First-principles data

formula  space group  case  functional  remark  result
SnZnAs2P12  Pnma  -  PBEsol  -  net magnetic moment 0.00 μB per atom
ThPO  C2/m  -  r²SCAN+rVV10  -  density 7.93 g/cm³; energy above competing phases 282 meV/atom; cohesive energy 6.73 eV/atom
GaLa3(100) surface  Pm-3m  -  PBE  -  surface energy 0.75 J/m²
CuI, doped with 10^19.25 cm⁻³ Na, grown at 250 °C with anion share 0.74  -  -  VASP (PBEsol with hybrid band edges)  -  log10 of the holes per cm³ 18.81; acceptor level 0.150 eV; log10 of the solubility per cm³ 16.31; supersaturation 0.305 eV
YPdAl2  Cmcm  (010) surface  RPBE  -  adsorption energy of N by RPBE -1.57 eV
MnBa2O3  C2/c  neutral oxygen vacancy  r²SCAN+U  -  change of the net moment by a vacancy 0.00 μB
VNaTeO6  Ima2  -  r²SCAN+U  -  density 3.79 g/cm³; energy above competing phases 1 meV/atom
LuAgTe2  P2/m  -  r²SCAN+rVV10  -  volume 30.3 Å³ per atom
Rh3Te2(130) surface  Cmcm  -  r2SCAN  -  work function 4.67 eV
spinel cadmium thioaluminate  -  -  r2SCAN  -  net magnetic moment 0.00 μB per atom
Zn2CaAs2  P-3m1  gap: HSE06, wavelength: 589, thickness: 500  r²SCAN+rVV10 with independent particles and HSE06's gap, where absorption reaches 1 per μm  0.72 eV above the gap  photon energy at which absorption reaches 1 per μm 2.02 eV
Rb2RaH4  I-42d  ion: H, by: vacancy, directions: 3  PBEsol (on a learned potential's structures, which DFT didn't relax again where its forces were small, with any size correction from that potential's own relaxations)  -  migration barrier for H by vacancies in all three directions 0.19 eV